Simulation summary

Task: estimate the DFT (r2SCAN) result for NiAl(110) (CsCl structure) capped with a thin layer of melt-quenched Ru (34 atoms/nm² layer, averaged over 2 samples, 93 Å² surface cell) (remark: a learned potential made the layer; the samples are probably one ordered structure).
Answer: d(Al–Ru), mean over bonds between added atoms and substrate 2.79 angstrom and d(Ni–Ru), mean over bonds between added atoms and substrate 2.60 angstrom